Relaxed structures from a DFT study of Sb on Ir's site at the 1/2⟨110⟩ 60° dislocation in Ir (Fm-3m)

They can include metastable forms and reference structures, such as a clean host or a free molecule. Learned potentials proposed many of the starting structures, and made any amorphous part.

The defect in the dipole's cell (Ir629Sb), relaxed in PBEsol with the first 426 atoms held:
630
Lattice="41.2196 0 -0.6772 1.2199 26.5685 0.7014 0 0 8.1259" pbc="T T T"
Ir 24.336 1.26 -0.314
Ir 26.027 3.374 -0.24
Ir 32.51 5.323 -0.163
Ir 27.737 5.492 -0.171
Ir 22.82 5.698 -0.175
Ir 40.429 3.069 -0.131
Ir 37.247 5.254 -0.142
Ir 34.148 7.5 -0.118
Ir 38.822 7.468 -0.115
Ir 29.502 7.641 -0.119
Ir 24.94 7.872 -0.109
Ir 20.484 8.04 -0.073
Ir 35.735 9.694 -0.085
Ir 40.367 9.702 -0.11
Ir 31.114 9.81 -0.072
Ir 26.536 10.019 -0.053
Ir 16.011 7.983 0.024
Ir 21.998 10.23 -0.01
Ir 28.119 12.183 -0.007
Ir 23.564 12.403 0.025
Ir 17.475 10.246 0.074
Ir 19.005 12.484 0.07
Ir 25.146 14.57 0.064
Ir 15.953 14.682 0.139
Ir 20.551 14.695 0.09
Ir 22.118 16.889 0.12
Ir 12.946 10.178 0.213
Ir 14.444 12.432 0.158
Ir 11.351 14.57 0.23
Ir 23.715 19.074 0.159
Ir 11.497 7.925 0.259
Ir 9.859 12.287 0.304
Ir 23.893 25.694 0.313
Ir 8.376 9.992 0.387
Ir 5.27 12.09 0.448
Ir 6.76 14.384 0.36
Ir 2.274 7.549 0.544
Ir 6.922 7.704 0.468
Ir 3.773 9.811 0.503
Ir 2.463 0.949 0.604
Ir 3.997 3.19 0.607
Ir 0.762 5.301 0.563
Ir 5.506 5.436 0.586
Ir 0.671 11.952 0.553
Ir 7.292 1.122 0.678
Ir 8.803 3.365 0.669
Ir 10.305 5.602 0.677
Ir 12.145 1.304 0.775
Ir 17.028 1.386 0.948
Ir 13.699 3.519 0.879
Ir 21.9 1.357 1.022
Ir 18.641 3.585 1.041
Ir 23.597 3.489 1.104
Ir 15.245 5.711 1.092
Ir 34.88 5.274 1.2
Ir 39.614 5.263 1.228
Ir 30.131 5.398 1.186
Ir 25.317 5.599 1.183
Ir 20.22 5.746 1.175
Ir 36.484 7.469 1.239
Ir 41.159 7.496 1.235
Ir 31.819 7.558 1.235
Ir 27.206 7.746 1.238
Ir 18.258 8.008 1.315
Ir 22.705 7.995 1.259
Ir 33.421 9.737 1.276
Ir 38.051 9.682 1.26
Ir 28.818 9.905 1.289
Ir 24.265 10.141 1.319
Ir 19.733 10.259 1.379
Ir 25.842 12.299 1.363
Ir 21.284 12.469 1.398
Ir 22.851 14.649 1.43
Ir 5.482 23.209 1.39
Ir 6.988 25.452 1.382
Ir 13.752 7.978 1.495
Ir 15.216 10.219 1.49
Ir 16.726 12.467 1.462
Ir 13.652 14.636 1.533
Ir 18.251 14.704 1.465
Ir 24.428 16.827 1.468
Ir 15.171 16.891 1.512
Ir 19.802 16.921 1.481
Ir 12.038 19.034 1.535
Ir 16.707 19.131 1.51
Ir 21.382 19.122 1.511
Ir 8.789 21.141 1.481
Ir 13.537 21.285 1.504
Ir 18.272 21.353 1.531
Ir 10.291 23.387 1.456
Ir 15.081 23.522 1.514
Ir 11.82 25.629 1.454
Ir 12.154 12.372 1.579
Ir 9.054 14.484 1.645
Ir 10.546 16.768 1.584
Ir 7.398 18.868 1.626
Ir 23.007 21.306 1.554
Ir 24.653 23.467 1.613
Ir 19.867 23.557 1.579
Ir 16.652 25.742 1.564
Ir 21.483 25.749 1.647
Ir 9.222 7.81 1.74
Ir 10.664 10.097 1.656
Ir 7.565 12.187 1.735
Ir 5.95 16.577 1.71
Ir 6.079 9.893 1.807
Ir 4.466 14.286 1.794
Ir 1.602 3.119 1.934
Ir 3.131 5.362 1.928
Ir 4.603 7.618 1.871
Ir 1.461 9.747 1.895
Ir 2.972 12.011 1.86
Ir 4.875 1.031 1.997
Ir 6.399 3.274 1.99
Ir 7.892 5.521 1.958
Ir 9.719 1.218 2.072
Ir 11.224 3.461 2.081
Ir 14.583 1.353 2.225
Ir 19.468 1.397 2.347
Ir 16.165 3.555 2.34
Ir 12.782 5.647 2.277
Ir 24.336 1.26 2.395
Ir 21.138 3.581 2.435
Ir 26.027 3.374 2.469
Ir 32.51 5.323 2.546
Ir 27.737 5.492 2.538
Ir 17.706 5.741 2.507
Ir 22.82 5.698 2.534
Ir 40.429 3.069 2.577
Ir 37.247 5.254 2.567
Ir 34.148 7.5 2.59
Ir 38.822 7.468 2.594
Ir 29.502 7.641 2.589
Ir 24.94 7.872 2.6
Ir 20.484 8.04 2.636
Ir 35.735 9.694 2.624
Ir 40.367 9.702 2.598
Ir 31.114 9.81 2.636
Ir 16.011 7.983 2.732
Ir 26.536 10.019 2.656
Ir 21.998 10.23 2.698
Ir 28.119 12.183 2.702
Ir 23.564 12.403 2.733
Ir 4.559 25.355 2.693
Ir 17.475 10.246 2.783
Ir 19.005 12.484 2.778
Ir 25.146 14.57 2.772
Ir 15.953 14.682 2.848
Ir 20.551 14.695 2.799
Ir 17.486 16.921 2.847
Ir 22.118 16.889 2.828
Ir 6.395 21.055 2.807
Ir 11.166 21.22 2.848
Ir 7.888 23.301 2.78
Ir 12.688 23.464 2.837
Ir 9.407 25.544 2.772
Ir 12.946 10.178 2.922
Ir 14.444 12.432 2.867
Ir 11.351 14.57 2.938
Ir 12.857 16.839 2.896
Ir 9.711 18.96 2.923
Ir 14.371 19.093 2.871
Ir 19.045 19.142 2.863
Ir 23.715 19.074 2.867
Ir 15.905 21.333 2.87
Ir 20.639 21.343 2.898
Ir 17.475 23.554 2.904
Ir 14.233 25.7 2.857
Ir 11.497 7.925 2.968
Ir 9.859 12.287 3.013
Ir 8.244 16.68 2.993
Ir 22.258 23.529 2.953
Ir 23.893 25.694 3.022
Ir 19.07 25.762 2.969
Ir 8.376 9.992 3.096
Ir 6.76 14.384 3.069
Ir 5.106 18.754 3.079
Ir 6.922 7.704 3.177
Ir 3.773 9.811 3.212
Ir 5.27 12.09 3.156
Ir 2.463 0.949 3.312
Ir 3.997 3.19 3.316
Ir 0.762 5.301 3.272
Ir 5.506 5.436 3.295
Ir 2.274 7.549 3.253
Ir 0.671 11.952 3.262
Ir 7.292 1.122 3.386
Ir 8.803 3.365 3.377
Ir 10.305 5.602 3.386
Ir 12.145 1.304 3.484
Ir 13.699 3.519 3.587
Ir 17.028 1.386 3.657
Ir 21.9 1.357 3.731
Ir 18.641 3.585 3.749
Ir 23.597 3.489 3.813
Ir 15.245 5.711 3.801
Ir 34.88 5.274 3.908
Ir 39.614 5.263 3.937
Ir 30.131 5.398 3.894
Ir 25.317 5.599 3.892
Ir 20.22 5.746 3.883
Ir 36.484 7.469 3.947
Ir 41.159 7.496 3.944
Ir 31.819 7.558 3.943
Ir 27.206 7.746 3.947
Ir 18.258 8.008 4.023
Ir 22.705 7.995 3.968
Ir 33.421 9.737 3.985
Ir 38.051 9.682 3.968
Ir 28.818 9.905 3.998
Ir 24.265 10.141 4.028
Ir 19.733 10.259 4.088
Ir 25.842 12.299 4.071
Ir 21.284 12.469 4.106
Ir 22.851 14.649 4.139
Ir 5.482 23.209 4.098
Ir 6.988 25.452 4.091
Ir 13.752 7.978 4.203
Ir 15.216 10.219 4.199
Ir 16.726 12.467 4.17
Ir 13.652 14.636 4.241
Ir 18.251 14.704 4.174
Ir 24.428 16.827 4.177
Ir 15.171 16.891 4.221
Ir 19.802 16.921 4.19
Ir 12.038 19.034 4.244
Ir 16.707 19.132 4.218
Ir 21.382 19.122 4.219
Ir 8.789 21.141 4.19
Ir 13.537 21.285 4.213
Ir 18.272 21.353 4.239
Ir 10.291 23.387 4.164
Ir 15.081 23.522 4.222
Ir 11.82 25.629 4.163
Ir 12.154 12.372 4.288
Ir 10.546 16.768 4.292
Ir 7.398 18.868 4.335
Ir 23.007 21.306 4.263
Ir 24.653 23.467 4.322
Ir 19.867 23.557 4.287
Ir 16.652 25.742 4.273
Ir 9.222 7.81 4.449
Ir 10.664 10.097 4.365
Ir 7.565 12.187 4.444
Ir 9.054 14.484 4.353
Ir 5.95 16.577 4.419
Ir 21.483 25.749 4.355
Ir 6.079 9.893 4.516
Ir 4.466 14.286 4.503
Ir 1.602 3.119 4.642
Ir 3.131 5.362 4.637
Ir 4.603 7.618 4.579
Ir 1.461 9.747 4.604
Ir 2.972 12.011 4.569
Ir 4.875 1.031 4.705
Ir 6.399 3.274 4.699
Ir 7.892 5.521 4.667
Ir 9.719 1.218 4.78
Ir 11.224 3.461 4.79
Ir 14.583 1.353 4.933
Ir 16.165 3.555 5.048
Ir 12.782 5.647 4.985
Ir 24.336 1.26 5.103
Ir 19.468 1.397 5.056
Ir 21.138 3.581 5.144
Ir 26.027 3.374 5.178
Ir 27.737 5.492 5.246
Ir 17.706 5.741 5.216
Ir 22.82 5.698 5.243
Ir 40.429 3.069 5.286
Ir 32.51 5.323 5.254
Ir 37.247 5.254 5.275
Ir 34.148 7.5 5.299
Ir 38.822 7.468 5.302
Ir 29.502 7.641 5.298
Ir 24.94 7.872 5.308
Ir 20.484 8.04 5.344
Ir 35.735 9.694 5.333
Ir 40.367 9.702 5.307
Ir 31.114 9.81 5.345
Ir 16.011 7.983 5.441
Ir 26.536 10.019 5.365
Ir 21.998 10.23 5.407
Ir 28.119 12.183 5.411
Ir 23.564 12.403 5.442
Ir 4.559 25.355 5.402
Ir 17.475 10.246 5.492
Ir 19.005 12.484 5.487
Ir 25.146 14.57 5.481
Ir 20.551 14.695 5.508
Ir 22.118 16.889 5.537
Ir 6.395 21.055 5.516
Ir 7.888 23.301 5.489
Ir 12.688 23.464 5.546
Ir 9.407 25.544 5.481
Ir 12.946 10.178 5.63
Ir 14.444 12.432 5.576
Ir 11.351 14.57 5.647
Ir 15.953 14.682 5.556
Ir 12.857 16.839 5.605
Ir 17.486 16.921 5.556
Ir 9.711 18.96 5.631
Ir 14.371 19.093 5.58
Ir 19.045 19.142 5.572
Ir 23.715 19.074 5.576
Ir 11.166 21.22 5.557
Ir 15.905 21.333 5.579
Ir 20.639 21.343 5.607
Ir 17.475 23.554 5.613
Ir 14.233 25.7 5.565
Ir 11.497 7.925 5.676
Ir 9.859 12.287 5.722
Ir 8.244 16.68 5.702
Ir 22.258 23.529 5.662
Ir 23.893 25.694 5.73
Ir 19.07 25.762 5.678
Ir 8.376 9.992 5.804
Ir 6.76 14.384 5.778
Ir 5.106 18.754 5.788
Ir 6.922 7.704 5.885
Ir 3.773 9.811 5.921
Ir 5.27 12.09 5.865
Ir 2.463 0.949 6.021
Ir 3.997 3.19 6.024
Ir 0.762 5.301 5.981
Ir 5.506 5.436 6.003
Ir 2.274 7.549 5.961
Ir 0.671 11.952 5.971
Ir 7.292 1.122 6.095
Ir 8.803 3.365 6.086
Ir 10.305 5.602 6.094
Ir 12.145 1.304 6.192
Ir 13.699 3.519 6.296
Ir 17.028 1.386 6.366
Ir 21.9 1.357 6.439
Ir 23.597 3.489 6.521
Ir 18.641 3.585 6.458
Ir 15.245 5.711 6.509
Ir 34.88 5.274 6.617
Ir 39.614 5.263 6.645
Ir 30.131 5.398 6.603
Ir 25.317 5.599 6.6
Ir 20.22 5.746 6.592
Ir 36.484 7.469 6.656
Ir 41.159 7.496 6.652
Ir 31.819 7.558 6.652
Ir 27.206 7.746 6.655
Ir 18.258 8.008 6.732
Ir 22.705 7.995 6.677
Ir 33.421 9.737 6.694
Ir 38.051 9.682 6.677
Ir 28.818 9.905 6.707
Ir 24.265 10.141 6.737
Ir 19.733 10.259 6.796
Ir 25.842 12.299 6.78
Ir 21.284 12.469 6.815
Ir 22.851 14.649 6.848
Ir 5.482 23.209 6.807
Ir 6.988 25.452 6.799
Ir 13.752 7.978 6.912
Ir 15.216 10.219 6.908
Ir 16.726 12.467 6.879
Ir 18.251 14.704 6.882
Ir 24.428 16.827 6.886
Ir 15.171 16.891 6.929
Ir 19.802 16.921 6.899
Ir 16.707 19.132 6.927
Ir 21.382 19.122 6.928
Ir 8.789 21.141 6.899
Ir 13.537 21.285 6.922
Ir 18.272 21.353 6.948
Ir 10.291 23.387 6.873
Ir 15.081 23.522 6.931
Ir 11.82 25.629 6.871
Ir 12.154 12.372 6.997
Ir 13.652 14.636 6.95
Ir 10.546 16.768 7.001
Ir 7.398 18.868 7.043
Ir 12.038 19.034 6.952
Ir 23.007 21.306 6.971
Ir 24.653 23.467 7.03
Ir 19.867 23.557 6.996
Ir 16.652 25.742 6.982
Ir 10.664 10.097 7.074
Ir 9.054 14.484 7.062
Ir 5.95 16.577 7.128
Ir 21.483 25.749 7.064
Ir 9.222 7.81 7.158
Ir 6.079 9.893 7.224
Ir 7.565 12.187 7.153
Ir 4.466 14.286 7.211
Ir 3.131 5.362 7.346
Ir 4.603 7.618 7.288
Ir 1.461 9.747 7.313
Ir 2.972 12.011 7.277
Ir 4.875 1.031 7.414
Ir 1.602 3.119 7.351
Ir 6.399 3.274 7.407
Ir 7.892 5.521 7.376
Ir 9.719 1.218 7.489
Ir 11.224 3.461 7.498
Ir 14.583 1.353 7.642
Ir 12.782 5.647 7.694
Ir 19.468 1.397 7.765
Ir 16.165 3.555 7.757
Ir 21.138 3.581 7.852
Ir 17.706 5.741 7.925
Ir 4.559 25.355 8.11
Ir 6.395 21.055 8.225
Ir 7.888 23.301 8.198
Ir 9.407 25.544 8.19
Ir 12.857 16.839 8.313
Ir 17.486 16.921 8.265
Ir 9.711 18.96 8.34
Ir 14.371 19.093 8.289
Ir 19.045 19.142 8.28
Ir 11.166 21.22 8.266
Ir 15.905 21.333 8.287
Ir 20.639 21.343 8.316
Ir 12.688 23.464 8.254
Ir 17.475 23.554 8.321
Ir 14.233 25.7 8.274
Ir 8.244 16.68 8.411
Ir 22.258 23.529 8.371
Ir 19.07 25.762 8.387
Ir 5.106 18.754 8.497
Ir 34.018 0.867 -0.253
Ir 29.187 1.044 -0.289
Ir 38.852 0.858 -0.182
Ir 35.644 3.054 -0.188
Ir 30.855 3.17 -0.221
Ir 37.292 11.897 -0.065
Ir 38.825 14.127 -0.056
Ir 40.34 16.369 -0.081
Ir 41.809 18.616 -0.071
Ir 32.691 11.981 -0.033
Ir 34.264 14.152 0.001
Ir 29.708 14.353 0.035
Ir 35.825 16.343 0.023
Ir 31.281 16.503 0.077
Ir 26.728 16.74 0.107
Ir 32.866 18.644 0.129
Ir 37.332 18.571 0.075
Ir 28.341 18.902 0.155
Sb 35.291 20.906 0.227
Ir 30.135 21.055 0.212
Ir 25.375 21.24 0.207
Ir 40.277 20.882 0.292
Ir 31.893 23.161 0.288
Ir 27.049 23.382 0.27
Ir 28.726 25.503 0.34
Ir 3.665 16.476 0.442
Ir 36.929 23.041 0.367
Ir 38.511 25.236 0.448
Ir 33.588 25.283 0.371
Ir 2.173 14.208 0.513
Ir 41.803 23.079 0.489
Ir 36.429 0.841 1.131
Ir 31.606 0.945 1.08
Ir 26.763 1.154 1.053
Ir 33.254 3.095 1.147
Ir 28.448 3.268 1.124
Ir 38.034 3.048 1.191
Ir 34.991 11.922 1.307
Ir 39.591 11.912 1.264
Ir 30.4 12.073 1.334
Ir 36.547 14.112 1.33
Ir 41.105 14.156 1.251
Ir 38.08 16.345 1.334
Ir 3.973 20.987 1.34
Ir 2.138 25.285 1.276
Ir 31.984 14.236 1.373
Ir 27.43 14.465 1.405
Ir 33.553 16.394 1.406
Ir 29.014 16.633 1.45
Ir 35.092 18.564 1.449
Ir 39.557 18.607 1.384
Ir 30.625 18.794 1.504
Ir 26.036 19 1.513
Ir 37.908 20.847 1.62
Ir 32.491 20.925 1.578
Ir 27.75 21.153 1.564
Ir 29.457 23.281 1.632
Ir 34.281 23.086 1.7
Ir 31.151 25.392 1.708
Ir 26.306 25.607 1.683
Ir 2.84 18.653 1.845
Ir 39.352 23.054 1.772
Ir 36.032 25.208 1.757
Ir 0.055 0.894 1.909
Ir 1.387 16.406 1.879
Ir 40.927 25.251 1.863
Ir 29.186 1.046 2.418
Ir 34.023 0.869 2.455
Ir 38.85 0.856 2.528
Ir 35.643 3.054 2.521
Ir 30.856 3.169 2.49
Ir 1.504 20.937 2.451
Ir 37.293 11.895 2.644
Ir 40.341 16.37 2.627
Ir 41.81 18.614 2.637
Ir 32.691 11.981 2.675
Ir 38.824 14.126 2.653
Ir 34.263 14.15 2.707
Ir 29.709 14.353 2.744
Ir 35.824 16.338 2.727
Ir 3.054 23.121 2.669
Ir 31.289 16.514 2.786
Ir 26.726 16.739 2.815
Ir 37.31 18.582 2.788
Ir 32.874 18.652 2.841
Ir 28.339 18.901 2.863
Ir 30.116 21.052 2.934
Ir 25.37 21.24 2.917
Ir 35.148 20.875 2.963
Ir 40.3 20.887 3.01
Ir 31.874 23.164 3.003
Ir 27.045 23.383 2.979
Ir 28.726 25.503 3.048
Ir 36.827 22.988 3.061
Ir 33.585 25.291 3.095
Ir 2.173 14.209 3.222
Ir 3.665 16.476 3.151
Ir 41.807 23.086 3.197
Ir 38.466 25.205 3.153
Ir 36.432 0.84 3.838
Ir 31.612 0.933 3.79
Ir 26.762 1.154 3.762
Ir 28.446 3.266 3.832
Ir 38.033 3.048 3.9
Ir 33.251 3.096 3.857
Ir 34.992 11.922 4.015
Ir 39.592 11.91 3.973
Ir 30.4 12.073 4.043
Ir 36.544 14.125 4.039
Ir 41.106 14.155 3.959
Ir 38.086 16.349 4.037
Ir 2.139 25.285 3.985
Ir 31.984 14.239 4.081
Ir 27.43 14.467 4.113
Ir 33.557 16.395 4.115
Ir 39.556 18.61 4.091
Ir 3.974 20.986 4.05
Ir 29.014 16.632 4.158
Ir 35.096 18.555 4.171
Ir 30.622 18.788 4.211
Ir 26.035 18.999 4.221
Ir 32.6 20.939 4.277
Ir 37.829 20.854 4.302
Ir 27.753 21.154 4.274
Ir 29.456 23.283 4.342
Ir 34.338 23.041 4.383
Ir 31.145 25.394 4.417
Ir 26.306 25.607 4.392
Ir 39.347 23.042 4.476
Ir 36.03 25.205 4.47
Ir 0.051 0.892 4.617
Ir 1.388 16.405 4.588
Ir 2.842 18.652 4.553
Ir 40.919 25.247 4.57
Ir 29.186 1.046 5.129
Ir 34.024 0.867 5.166
Ir 38.85 0.856 5.234
Ir 35.643 3.055 5.229
Ir 30.854 3.172 5.195
Ir 1.502 20.94 5.159
Ir 37.292 11.9 5.35
Ir 40.342 16.369 5.335
Ir 41.812 18.612 5.343
Ir 32.691 11.981 5.383
Ir 34.263 14.148 5.418
Ir 38.824 14.129 5.36
Ir 35.828 16.325 5.432
Ir 3.059 23.122 5.376
Ir 29.708 14.352 5.453
Ir 31.288 16.511 5.495
Ir 26.727 16.74 5.524
Ir 37.31 18.585 5.5
Ir 32.868 18.651 5.55
Ir 28.339 18.901 5.572
Ir 35.225 20.845 5.636
Ir 30.12 21.05 5.616
Ir 25.371 21.239 5.622
Ir 40.306 20.882 5.706
Ir 31.884 23.162 5.702
Ir 27.044 23.383 5.688
Ir 36.844 22.994 5.775
Ir 33.584 25.29 5.792
Ir 28.726 25.502 5.757
Ir 2.173 14.209 5.931
Ir 3.665 16.476 5.86
Ir 41.808 23.086 5.906
Ir 38.468 25.208 5.861
Ir 36.429 0.841 6.545
Ir 31.604 0.949 6.5
Ir 26.763 1.153 6.471
Ir 28.447 3.268 6.541
Ir 38.034 3.048 6.609
Ir 33.253 3.095 6.564
Ir 34.991 11.92 6.724
Ir 39.59 11.911 6.681
Ir 30.399 12.07 6.75
Ir 36.547 14.112 6.75
Ir 41.105 14.156 6.667
Ir 38.082 16.348 6.745
Ir 2.141 25.286 6.693
Ir 31.982 14.232 6.79
Ir 27.429 14.464 6.822
Ir 33.55 16.383 6.825
Ir 35.089 18.501 6.847
Ir 39.56 18.607 6.792
Ir 3.976 20.986 6.758
Ir 29.012 16.633 6.865
Ir 30.623 18.796 6.92
Ir 26.036 18.999 6.93
Ir 37.881 20.844 6.991
Ir 32.486 20.917 6.976
Ir 27.747 21.153 6.983
Ir 29.455 23.28 7.049
Ir 34.301 23.058 7.086
Ir 31.151 25.391 7.123
Ir 26.306 25.606 7.1
Ir 39.36 23.051 7.179
Ir 36.031 25.205 7.177
Ir 0.055 0.893 7.325
Ir 1.387 16.406 7.298
Ir 2.84 18.653 7.263
Ir 40.93 25.25 7.276
Ir 1.499 20.936 7.867
Ir 3.05 23.12 8.084
